At the AM05 level, Ta2W3Ti2 (space group R-3m) shows a volume of 16.2 Å³ per atom.